Sc-Pt-Au-In compound Sc3PtAuIn3 (P-6) / r²SCAN / shear modulus: 46.2 GPa / Young's modulus: 119 GPa / Poisson ratio: 0.29 / density: 8.74 g/cm³ / hydrostatic bulk modulus: 93.3 GPa / universal anisotropy index: 0.27
C14H19NO3 (P21) / r2SCAN+rVV10 / mean Bader basin volume (C): 9.2 Å³ / mean Bader basin volume (H): 6.2 Å³ / mean Bader basin volume (O): 16.8 Å³ / mean Bader basin volume (N): 10.8 Å³
lanthanum tin iodide La5Sn3I (P63/mcm) / r²SCAN / states at the Fermi level: 0.41 per eV per atom
Ba3Ge2NiO8 (P-3m1) / r2SCAN+U / field gradient Vzz (Ni): -0.063 ×10²¹ V/m² / field gradient's asymmetry (Ni): 0.18 / quadrupole coupling size (Ni): 0.247 MHz / highest NQR line (Ni): 0.124 MHz / field gradient Vzz (Ge): -7.30 ×10²¹ V/m² / field gradient's asymmetry (Ge): 0.01
potassium sodium rhodium chloride K2NaRhCl6 (P-3m1) / r2SCAN+rVV10 shifted to the HSE06 gap / refractive index at 589 nm (across c): 1.80 / refractive index at 589 nm (along c): 1.79
Ag2Br4F2Ir (C2/m) / HSE06 / sizes of the largest moments within atomic spheres (Ir): 0.48 μB
Zr6Rh7Al16 (Fm-3m) / r²SCAN / mean Bader charge (Zr): 1.22 e / mean Bader charge (Rh): -4.12 e / mean Bader charge (Al): 1.35 e
V2O3(SeO4)2 (C2/c) / HSE06 / theoretical band gap: 3.74 eV
C13H11N3O (P-1) / r2SCAN+rVV10 shifted to the HSE06 gap / onset of direct absorption at 1 per μm: 3.69 eV / theoretical onset above band gap: 0.12 eV / onset of direct absorption at 10 per μm: 3.71 eV / direct absorption at 589 nm: 0.00 per μm / efficiency of an ideal solar cell 0.5 μm thick by direct absorption: 0.6 %
pyrite-type PbO2 (Pa-3) / r²SCAN / bulk over shear modulus: 2.49 / longitudinal sound speed: 4.91 km/s / transverse sound speed: 2.51 km/s / mean sound speed: 2.81 km/s / Debye temperature: 357 K / minimum lattice thermal conductivity: 1.0 W/(m K)
Ba11W4O23 (P1) / r²SCAN / mean Bader charge (Ba): 1.59 e / mean Bader charge (W): 3.07 e / mean Bader charge (O): -1.30 e
yttrium ruthenium phosphide YRu6P4 (P-6m2) / r²SCAN / mean interband ε2 from 800 to 2500 nm: 33
cerium hafnium oxide CeHf3O8 (P1) / r²SCAN / elastic constant (C44): 73.8 GPa / elastic constant (C55): 104 GPa / elastic constant (C66): 82.3 GPa / elastic constant (C14): 6.4 GPa / elastic constant (C15): 21.0 GPa / elastic constant (C16): 3.2 GPa
scandium nickel phosphide ScNi3P2 (C2/m) / r²SCAN / states at the Fermi level per eV per atom of its element (Sc 3d): 0.54 / states at the Fermi level per eV per atom of its element (Ni 3d): 0.57 / states at the Fermi level per eV per atom of its element (P 3p): 0.29
Sn4TeSe4 (I4/m) / r2SCAN+rVV10 / elastic constant (C11): 78.7 GPa / elastic constant (C12): 25.3 GPa / elastic constant (C13): 24.1 GPa / elastic constant (C33): 99.7 GPa / elastic constant (C44): 12.8 GPa / elastic constant (C66): 15.1 GPa
FeNa3O12S3 (R-3) / r2SCAN+U / elastic constant (C15): 3.1 GPa
LaAuS2 (P21/m) / r2SCAN+rVV10 / volume: 27.6 Å³/atom
ScZrB24 (R-3m) / r²SCAN / mean Bader basin volume (Sc): 9.7 Å³ / mean Bader basin volume (Zr): 11.9 Å³ / mean Bader basin volume (B): 7.5 Å³
Br2I4LiU (C2/m) / HSE06 / theoretical band gap: 1.92 eV
CrNi3O16P4 (Pm) / r2SCAN+U / site moments (Cr): 1.92 μB
Sc-Pt-Sn compound Sc2Pt2Sn (C2/c) / r²SCAN / plasma frequency: 2.70 eV / rms Fermi velocity: 3.30 ×10⁵ m/s / resistivity times mean free path: 24.3 ×10⁻¹⁶ Ω m² / lowest plasma frequency: 1.97 eV / highest plasma frequency: 3.22 eV / resistivity times mean free path along best axis: 18.4 ×10⁻¹⁶ Ω m²
C10H18N8O14U (P-1) / r2SCAN+rVV10 / bulk over shear modulus: 2.85 / longitudinal sound speed: 3.01 km/s / transverse sound speed: 1.47 km/s / mean sound speed: 1.65 km/s / Debye temperature: 228 K / minimum lattice thermal conductivity: 0.71 W/(m K)
SrNi(SeO4)2 (R-3) / r2SCAN+U / mean Bader charge (Sr): 1.72 e / mean Bader charge (Ni): 1.45 e / mean Bader charge (Se): 2.94 e / mean Bader charge (O): -1.13 e
potassium titanium niobium oxide K3Ti2NbO8 (P-3m1) / HSE06 / theoretical band gap: 4.10 eV